DFT results

Compound  Case  Functional  Remark  EA [eV]
WMoSe<sub>3</sub>Te  2D sheet  r2SCAN  doubtful  4.12
Bi<sub>2</sub>Se<sub>3</sub>  2D sheet  revPBE+D3(BJ)  -  4.79
InBr  2D sheet  TPSS  -  2.50
InOCl  sheet, +1.2% biaxial strain in its plane  PBE  -  5.30
GeBiSbTe4  2D form, uniaxial strain ε_xx = +3%, x ∥ shortest lattice vector  r2SCAN  doubtful: the k-points may have missed a band edge, or a crossing of bands  4.43
BiSbSTe<sub>2</sub>  2D sheet  HSE06@PBE  doubtful  3.94
SnSSe  2D sheet  PBEsol  -  5.23
MoSeTe  sheet  LDA  doubtful  5.02